Simulation summary

| formula | symmetry | system | theory | remark | isotropic ³⁵Cl hyperfine coupling a [MHz] | axial ³⁵Cl hyperfine coupling b (A∥ = a + 2b) [MHz] |
|---|---|---|---|---|---|---|
| 4H-SiC | P63mc | complex of a Cl substitutional on C and a Si vacancy (ClC–VSi), 4H polytype, charge +2, spin 3/2, on the hexagonal site of Si and the quasi-cubic site of C, about Cs symmetry, nucleus: Cl with 3 Si at 2.29 to 2.34 Å, part of the defect, 3.04 Å from the atom with the most spin | DD-PBE0 on HSE06 geometries | a state with opposed spins is lower; the ground state is unsure; the isotropic part lacks core polarization | 17.7 | 2.05 |